formula  case  theory  remark  result
gas-phase reaction GaCl2(NiPr2) → GaCl2(NHiPr) + propene  -  ωB97M(2)//PBE0-D3(BJ)  not checked against measurements  ΔH(298 K) of reaction 70.9 kJ/mol
gas-phase reaction MoI3 + SiH4 → MoHI2 + SiH3I  -  CCSD(T)//PBE0-D3(BJ)  not checked against measurements  ΔH(298 K) of reaction 96.5 kJ/mol
gas-phase reaction CdH2 → Cd + H2  -  ωB97M(2)//PBE0-D3(BJ)  not checked against measurements  ΔH(298 K) of reaction -53.6 kJ/mol
gas-phase abstraction pathway from RuCl4 + SiH3 to RuCl3 + SiH3Cl  -  CCSD(T)//ωB97X-D3(BJ)  the same calculation in ωB97M-V missed its lab check on transition metals' reaction enthalpies; a ground state's spin is unsure  molar reaction enthalpy Δ_rH at T = 298 K -224.4 kJ/mol
gas-phase reaction AlMe2(StBu) → AlMe2(SH) + Me2C=CH2  -  ωB97M-V//PBE0-D3(BJ)  not checked against measurements  ΔH(298 K) of reaction 62.9 kJ/mol; reaction Gibbs energy, Δ_rG, at T = 298 K and p = 1 bar 8 kJ/mol; reaction Gibbs energy, Δ_rG, at T = 500 K and p = 1 bar -31 kJ/mol; reaction Gibbs energy, Δ_rG, at T = 700 K and p = 1 bar -69 kJ/mol
gas-phase reaction SiI3CH2CHCH2 → CH2CHCH2 + SiI3  -  r2SCAN-D4//PBE0-D3(BJ)  not checked against measurements  enthalpy change for the reaction at 298 K 245.0 kJ/mol
gas-phase reaction Zr(CH3)2Cp2 → ZrCp2 + C2H6  -  PBE0-D3(BJ)  not checked against measurements  enthalpy change for the reaction at 298 K 152.2 kJ/mol; reaction entropy change, ΔS_r, at 298 K and 1 bar 151 J/(mol K)
gas-phase reaction Sb(OEt)3 + HF → SbF(OEt)2 + EtOH  -  r2SCAN-D4//PBE0-D3(BJ)  not checked against measurements  ΔH(298 K) of reaction -40.3 kJ/mol
gas-phase reaction AlMe2(NiPr2) → AlMe2(NHiPr) + propene  -  PBE0-D3(BJ)  not checked against measurements  ΔH(298 K) of reaction 66.4 kJ/mol; ΔS(298 K, 1 bar) for the reaction 196 J/(mol K)
gas-phase reaction Ru(EtCp)(dmpd) + H2 → Ru(EtCp)H + Hdmpd  dmpd: 2,4-dimethylpentadienyl  ωB97M(2)//PBE0-D3(BJ)  not checked against measurements  ΔH(298 K) of reaction 310.0 kJ/mol
the gas-phase protolysis GeH4 + N2H4 → GeH3NHNH2 + H2  -  CCSD(T)//ωB97X-D3(BJ)  -  molar reaction enthalpy Δ_rH at T = 298 K 10.4 kJ/mol
gas-phase reaction NbBr5 → NbBr4 + Br  -  r2SCAN-D4//PBE0-D3(BJ)  not checked against measurements  enthalpy change for the reaction at 298 K 229.8 kJ/mol
oxidative addition reaction IrH(CO)3 + H2 → IrH3(CO)3 in the gas phase  -  r2SCAN-D4//ωB97X-D3(BJ)  the same calculation in ωB97M-V missed its lab check on transition metals' reaction enthalpies  molar reaction enthalpy Δ_rH at T = 298 K -84.8 kJ/mol
MoO2Br2 + NH3 → MoO(NH2)(OH)Br2 (addition, gas phase)  -  r2SCAN-D4//ωB97X-D3(BJ)  not checked against measurements  molar reaction enthalpy Δ_rH at T = 298 K 18.0 kJ/mol
the gas-phase reaction GaH2(OEt) → GaH2(OH) + C2H4  -  PBE0-D3(BJ)  not checked against measurements  ΔH(298 K) of reaction 65.9 kJ/mol; ΔS(298 K, 1 bar) for the reaction 145 J/(mol K)
gas-phase reaction OsCp2 + NH3 → OsCp(NH2) + CpH  -  PBE0-D3(BJ)  not checked against measurements  ΔH(298 K) of reaction 297.4 kJ/mol; ΔS(298 K, 1 bar) for the reaction 75 J/(mol K)
gas-phase reaction MoCpEt(CO)3 → MoCpH(CO)3 + C2H4  -  ωB97M-V//PBE0-D3(BJ)  not checked against measurements  ΔH(298 K) of reaction 46.7 kJ/mol; reaction Gibbs energy, Δ_rG, at T = 298 K and p = 1 bar -5 kJ/mol; reaction Gibbs energy, Δ_rG, at T = 500 K and p = 1 bar -40 kJ/mol; reaction Gibbs energy, Δ_rG, at T = 700 K and p = 1 bar -75 kJ/mol
gas-phase reaction Al(vinyl)Cl2 → AlHCl2 + C2H2  -  PBE0-D3(BJ)  not checked against measurements  ΔH(298 K) of reaction 208.4 kJ/mol; ΔS(298 K, 1 bar) for the reaction 135 J/(mol K)
the gas-phase reaction Mo(OEt)4 → MoH(OEt)3 + MeCHO  -  r2SCAN-D4//PBE0-D3(BJ)  not checked against measurements  ΔH(298 K) of reaction 127.5 kJ/mol
gas-phase reaction Zn(iPr-amd)(C2H5) → Zn(C2H5) + iPr-amd  iPr-amd: N,N'-diisopropylacetamidinate  r2SCAN-D4//PBE0-D3(BJ)  not checked against measurements  enthalpy change for the reaction at 298 K 338.4 kJ/mol
gas-phase reaction Si3H8 + HF → SiH2(SiH3)F + SiH4  -  r2SCAN-D4//PBE0-D3(BJ)  not checked against measurements  ΔH(298 K) of reaction -108.4 kJ/mol
gas-phase abstraction pathway from SiH2Cl2 + NH2 to SiHCl2 + NH3  -  PW6B95-D3(BJ)//ωB97X-D3(BJ)  -  molar reaction enthalpy Δ_rH at T = 298 K -68.9 kJ/mol
gas-phase reaction SiH3CH2CHCH2 → CH2CCH2 + SiH4  -  RPBE//PBE0-D3(BJ)  not checked against measurements  enthalpy change for the reaction at 298 K 123.2 kJ/mol
gas-phase reaction cyclo[C(CH2CH3)(SiI3)CHCHCHCH] → cyclo[C(CHCH3)CHCHCHCH] + SiHI3  -  r2SCAN-D4//PBE0-D3(BJ)  not checked against measurements  enthalpy change for the reaction at 298 K 112.4 kJ/mol